DFT results

Hf2CN [R-3m]
functional: revTPSS
D(E) averaged from about 0.4 eV below to about 0.4 eV above E_F: 0.215 states/eV per atom

delafossite PdCoO2 [R-3m], neutral Co vacancy, 28-atom cell
functional: r2SCAN
D(E) averaged from about 0.4 eV below to about 0.4 eV above E_F: 0.364 states/eV per atom
degree of spin polarisation around E_F: -35.57 %
cell spin magnetic moment: 2.331 μB
maximum local spin moment: 0.178 μB

rutile WO2 [P42/mnm]
functional: PBEsol
D(E) averaged from about 0.4 eV below to about 0.4 eV above E_F: 0.319 states/eV per atom
largest normal-mode wavenumber at the simulation cell's Brillouin-zone center: 735.3 1/cm

ordered Hf0.8Zr0.2N [#166]
functional: PBE
D(E) averaged from about 0.4 eV below to about 0.4 eV above E_F: 0.317 states/eV per atom

GeSb2Se4 [#166], neutral antisite Ge on the Se sublattice (GeSe) (next to 3 Ge and 3 Se), 28-site supercell
functional: PBEsol
D(E) averaged from about 0.4 eV below to about 0.4 eV above E_F: 0.374 states/eV per atom

NbHf2CN2 [#25], O at the N position (ON) (site 3 of 4), 12.5% O substitution
functional: PBEsol
remark: doubtful: the average over energy may be far from the value at the Fermi level itself, and can even change the other way
D(E) averaged from about 0.4 eV below to about 0.4 eV above E_F: 0.303 states/eV per atom

delta3-molybdenum mononitride
functional: LDA
D(E) averaged from about 0.4 eV below to about 0.4 eV above E_F: 0.407 states/eV per atom

palladium diselenide [#205]
functional: PBE
D(E) averaged from about 0.4 eV below to about 0.4 eV above E_F: 0.590 states/eV per atom